| compound | case | functional | result |
|---|---|---|---|
| single Nb atom on Se-deficient freestanding monolayer 1T-PtSe2, with a closest pair of Se atoms removed from the top and bottom surfaces | at the transition state for passing through | r²SCAN+rVV10 | distortion energy of the sheet 1.93 eV |
| one In atom on free-standing pristine monolayer 1H-WSe2, at 6% biaxial tension | at the transition state for passing through | r²SCAN+rVV10 | distortion energy of the sheet 3.57 eV |
| one Zn adatom on unsupported monolayer 1H-MoS2 with both S sites of one vertical column occupied by O | at the transition state for passing through | r²SCAN+rVV10 | distortion energy of the sheet 6.62 eV |
| single Ca atom on Se-deficient freestanding monolayer 1T-HfSe2, with a closest pair of Se atoms removed from the top and bottom surfaces | at the transition state for passing through | r²SCAN+rVV10 | distortion energy of the sheet 1.93 eV |
| one He atom on free-standing monolayer 1H-MoS2 with a vacancy of one Mo and all its six S neighbours | at the transition state for passing through | r²SCAN+rVV10 | strain energy of the sheet 0.06 eV; total magnetic moment 6 Bohr magnetons |